DFT results

formula, symmetry, system, method, remark, result, measured
Y2ZrN3, "P-3m1, #164", "(10-10)-oriented surface, 8.7 Å film", r2SCAN, -, surface energy 2.37 J/m2, -
In2PAs, Pmn21, "Ge substituting for In (next to 4 As), 1 in 16", PBEsol+D3(BJ), doubtful: it includes the strain energy of another functional's geometry, substitution energy 0.79 eV, -
Nb2Mo2S3Se5, "P3m1, #156", "Ta(Nb) (site 2 of 2), 1 in 6", PET-OMat-S (machine-learned potential), doubtful: it includes the strain energy of another functional's geometry, substitution energy -0.04 eV, -
MgCdZnO3, P-4m2, "neutral Zn-on-Mg antisite, 48-atom cell", HSE06, -, calculated widest gap near the Fermi level 2.209 eV; calculated gap between filled and empty levels 2.209 eV, -
chalcopyrite CuInS2, "I-42d, #122", "Ni(In), 1 in 10", HSE06, -, calculated widest gap near the Fermi level 0.558 eV; calculated gap between filled and empty levels 0.558 eV; net spin moment of the cell 3 μB; largest spin moment on one atom 1.600 μB, undoped CuInS2 (I-42d): band gap = 1.53 eV (bulk)
CaO4Cl2, -, "neutral V(Cl) in a sheet, 28-atom cell", r2SCAN, -, net spin moment of the cell 1 μB; largest spin moment on one atom 0.346 μB, -
ZnGeS3, "R-3, #148", -, PBEsol+D3, doubtful: it includes the strain energy of another functional's geometry, formation energy -0.59 eV/atom, -
MgHg2Te3, "Cc, #9", -, HSE06, -, calculated band gap 1.00 eV, -
CaTlTeI, -, "S(I) in a sheet, 1 in 9", LDA, doubtful, ionization potential 6.26 eV, -
ordered In0.25Al0.75N, "Pm, #6", "neutral V(N) (site 6 of 8), 32-atom cell", DD-PBE0, doubtful, calculated widest gap near the Fermi level 2.751 eV; net spin moment of the cell 0.500 μB; largest spin moment on one atom 0.036 μB, -
PtSi2, Pnnm, -, HSE12+SOC, -, density of states within about 0.2 eV of the Fermi level 0.236 states/eV per atom, -
Sc4Co2Cu, R-3m, "(0001) surface, 14.1 Å film", HSE06, -, work function 2.85 eV, -
A15 V3Pt, "Pm-3n, #223", "Zr(V), 1 in 24", r2SCAN+SOC, -, substitution energy 0.46 eV, -
ScInGaN3, C2, "neutral In-on-Ga antisite (site 2 of 2), 36-atom cell, from the pure elements", r2SCAN+D3(BJ)-ATM, -, formation energy 0.54 eV, -
Cs2Pt2NiSe4, "Fmmm, #69", "neutral V(Ni), 36-atom cell", PBEsol, "doubtful: the moment doesn't fit the electron count, so bands are partly filled on this k-mesh", net spin moment of the cell 1.583 μB; largest spin moment on one atom 0.173 μB, -
bcc Cr, -, "As(Cr), 1 in 32", PBEsol, -, density of states within about 0.4 eV of the Fermi level 0.751 states/eV per atom, -
CrZrCN, "R3m, #160", "neutral H(i), 28-atom cell, from the pure elements", PET-OMat-S (machine-learned potential), not the ground state, formation energy 0.94 eV, -
3R-ScAgO2, -, "(11-20)-oriented surface, 4.8 Å film", r2SCAN, -, surface energy 1.28 J/m2, -
Sr2CuCrO3S, "P4/nmm, #129", "(100)-oriented surface, 7.7 Å film", r2SCAN, -, surface energy 0.96 J/m2, -
Ag2MnF5, "C2/c, #15", "Mg(Ag), 1 in 8", DD-RSH-CAM, -, calculated widest gap near the Fermi level 5.884 eV; calculated gap between filled and empty levels 5.884 eV; net spin moment of the cell 1 μB; largest spin moment on one atom 4.524 μB, -
KMgH9C2O10, P-1, "neutral H vacancy (site 4 of 5), 46-atom cell", HSE06, -, mean outward shift of the defect site's first shell of neighbours 0.247 Å; largest shift of a host atom 0.303 Å, -
FePt6Ni5, Cmmm, -, r2SCAN, -, lattice constant a 3.836 Å; lattice constant b 11.49 Å; lattice constant c 7.211 Å, -
Ti2ZnAl2Ga, "P2/m, #10", -, HSE12s, -, density of states within about 0.4 eV of the Fermi level 0.322 states/eV per atom; energy of mixing from Ti2ZnAl3 and Ti2ZnGa3 in the Cmmm structure -7.657 meV/atom, -
ordered W0.75Mo0.25O2, "Cm, #8", -, r2SCAN, -, density of states within about 0.4 eV of the Fermi level 0.184 states/eV per atom, -